First-principles data

Task: estimate the DFT-PBE result for MoW₂GeSi₅ (Cm).
Answer: volume 13.9 Å³/atom

Q: What does LAK give for ordered Sn₀.₂₅Ge₀.₇₅Se (Pm) (remark: doubtful: it includes the strain energy of another functional's geometry)?
A: The formation energy is -0.15 eV/atom.